We ran RPBE//r2SCAN+rVV10 on the reaction H2(g) + Cl* → H* + HCl(g) (exchange with a surface group; the two bonds swap partners) at a surface Si atom on Cl-covered Si(001)-2×1, strained by −3.0% in its plane (2.22 nm² cell) (remark: not checked against measurements) and found that its adsorption energy before reaction (negative if bound) is 0.00 eV, its reaction energy from separated reactants to separated products is 0.42 eV, its E_rxn with the gaseous product still adsorbed, relative to the separated reactants is 0.44 eV and its product desorption energy is -0.03 eV.

When the reaction O-H* + SiPh(OMe)3 → O-SiPh(OMe)2* + MeOH (first ligand exchange) on amorphous SiO2 with 4.1 OH per nm² (1.45 nm² cell) is calculated with RPBE//r2SCAN+rVV10 (remark: not checked against measurements; one patch of a glass that a learned potential made), the adsorption energy before reaction (negative if bound) is 0.25 eV, the reaction energy from separated reactants to separated products is 0.16 eV, the reaction energy from separated reactants to separated products, best site found is 0.01 eV, the E_rxn with the gaseous product still adsorbed, relative to the separated reactants is 0.30 eV and the product desorption energy is -0.13 eV.

When the reaction H(g) + Cl* → HCl(g) (abstraction by a radical) at a surface Ge atom next to Si on Si(001)-(2×1)-Cl surface (2.36 nm² cell) is calculated with r2SCAN+rVV10 (remark: not checked against measurements), the adsorption energy before reaction (negative if bound) is -0.07 eV, the reaction energy from separated reactants to separated products is -0.89 eV, the E_rxn with the gaseous product still adsorbed, relative to the separated reactants is -1.02 eV and the product desorption energy is 0.13 eV.

We ran rev-vdW-DF2//r2SCAN+rVV10 on the reaction Ge-H* + Sn(NMe2)4 → Ge-Sn(NMe2)3* + HNMe2 (ligand exchange on a hydrogen-ended surface) on Ge(100)-(2×1):H, one H per surface dimer atom (1.28 nm² cell) (remark: not checked against measurements) and found that its adsorption energy before reaction (negative if bound) is -0.61 eV, its reaction energy from separated reactants to separated products is -1.36 eV, its E_rxn with the gaseous product still adsorbed, relative to the separated reactants is -1.56 eV and its product desorption energy is 0.21 eV.